First-principles data

HISS predicts that a substitutional Pd impurity at the Pt site in PtZn3 (I4/mmm) (on 1 of 9 sublattice sites) has an electronic density of states near the Fermi level (within about 0.4 eV) of 0.175 states/eV per atom. PET-MAD-S 1.6 (machine-learned potential) predicts that Y2RuIn3 (P6_3/mmc) has a B_0 of 84 GPa. GGA-PBEsol predicts that V4N3 (Fmmm) has an electronic density of states near the Fermi level (within about 0.4 eV) of 0.658 states/eV per atom. r2SCAN+D3(BJ) predicts that a two-dimensional (2D) nanosheet of HgPF6Br (P1) (1L nanosheet) has an enthalpy of formation of -2.22 eV/atom. r²SCAN gives MoCr2(10-10) surface (P6_3/mmc) (4.1-Å-thick slab) a vacuum work function of 4.45 eV. LDA gives ordered ZnSn0.5Si0.25Ge0.25N2 (Pm) (remark: doubtful: it includes the strain energy of another functional's geometry) a formation energy referenced to the Pmn21 phases of Zn2SnGeN4 and Zn2SnSiN4 of 2.401 meV atom⁻¹. HSE gives a thin film exposing the (100) face of Ag8Ge (~9 Å thick, outermost Ag replaced by Au) (remark: doubtful) an electronic density of states near the Fermi level (within about 0.2 eV) of 0.210 states/eV per atom. r²SCAN predicts that V4FeGe3 (I4/mcm) has an electronic density of states near the Fermi level (within about 0.4 eV) of 0.704 states/eV per atom, a spin polarisation in the vicinity of the Fermi level of -3.26 % and a maximum local spin moment of 2.739 μ_B.